Computed values

| compound | space group | system | functional | remark | result | expt. |
|---|---|---|---|---|---|---|
| Co2 Fe1 Pd3 | Pmm2 | ε_[001] = -0.5%, uniaxial | DFT-r2SCAN | - | net moment 1.34 μB/atom | - |
| In1 Sb1 Te2 | Imma | - | PET-OMAD-S (machine-learned potential) | - | volume 30.0 Å³/atom | - |
| La2 Ni2 O5 | C2/c | - | DFT-HSE06 | - | largest spin moment on one atom 1.696 μB | - |
| Cd6ZnTe7 | R3m | - | Stillinger-Weber (force field) | - | lowest optical phonon at the zone centre (negative if imaginary) 20.98 cm⁻¹ | - |
| CeNF | R-3m | - | DFT-r2SCAN | - | bulk modulus 136 GPa | - |
| Mg3 Pd2 Ru1 Sn3 | P-62m | - | DFT-PBEsol | - | lowest optical phonon at the zone centre (negative if imaginary) 85.94 cm⁻¹ | - |
| B1 H5 Zn1 | C2/c | - | DFT-HSE06 | - | volume 8.5 Å³/atom | - |
| Co4 Ge1 Si1 Y2 | Amm2 | opposite spins on successive (100) layers | DFT-PBEsol | - | volume 15.2 Å³/atom | - |
| LuI3 (lutetium(III) iodide) | P63/m | - | HSEsol | - | computed smallest direct gap 3.178 eV | LuI3 (R-3): band gap 4.2 eV |
| SrTiO3 (strontium titanium oxide) | I4/m | - | DFT-r2SCAN | doubtful | mean electron mass 1.90 m_e | SrTiO3 (phase not stated): electron mass 4.9 m_e (5.3e+20 carriers per cm³, 4.2 K, density-of-states, all ellipsoids, n-type hydrogen-reduced, magnetic susceptibility) |
| half-Heusler HfPtPb | F-43m | - | vdW-DF3-opt2 | - | elastic constant C44 61.42 GPa; Poisson's ratio (Hill average) 0.319; longitudinal speed of sound in a polycrystal 3.786 km/s; transverse speed of sound in a polycrystal 1.951 km/s; elastic Debye temperature 231.6 K | - |
| Ag4WO5 | I4/m | -2% biaxial strain in the (001) plane | PET-OMat-S (machine-learned potential) | - | energy relative to the unstrained cell 3.083 meV/atom; mean in-plane stress, positive in tension -1.769 GPa | - |
| ScGaAl2N4 | Cm | - | RPA@r2SCAN | - | energy relative to the Pm order with 46% unlike pairs -1.195 meV/atom | - |
| Fe2C (diiron carbide) | I4/mcm | P = 4 GPa | BLYP | - | net moment 1.14 μB/atom | Fe2C (ε) at ambient pressure: saturation moment per atom 1.15 μB |
| Ge3 Mg2 S6 Zn1 | P2/m | - | PET-OMAD-S (machine-learned potential) | without LO-TO splitting | top optical phonon 295 cm-1 | - |
| Ag1 Au2 Ni1 Pd2 | P3m1 | - | DFT-PBEsol | - | density of states within about 0.2 eV of the Fermi level 1.012 states/eV per atom; largest spin moment on one atom 0.373 μB | - |
| WSn2S2Se4 | P3m1 | at 3 GPa | rev-vdW-DF2 | - | volume 21.7 Å³/atom | - |
| PbLaBiZrO6 | R3 | - | BLYP | - | volume 17.4 Å³/atom | - |
| ZrNb2SiC4 | R3m | - | DFT-PBEsol | - | density of states within about 0.2 eV of the Fermi level 0.213 states/eV per atom | - |
| EuPt | P63/mmc | - | DFT (LDA) | - | net moment 3.44 μB/atom | - |
| Ba2 Ge1 O6 Zr1 | P4/mmm | - | DFT-HSE06 | - | volume 13.2 Å³/atom | - |
| Mo7 Ru1 | Im-3m | fixed V7Ru cell | MACE-MPA-0 (machine-learned potential) | - | longitudinal speed of sound in a polycrystal 7.468 km/s; transverse speed of sound in a polycrystal 3.183 km/s; elastic Debye temperature 449.9 K | - |
| Fe1 Ni1 Pd6 | P4/mmm | - | EAM (force field) | - | lowest optical phonon at the zone centre (negative if imaginary) 97.91 cm⁻¹ | - |
| Co3 Ni2 Si5 | P4/mmm | - | DFT-PBEsol | - | computed band gap 0.00 eV | - |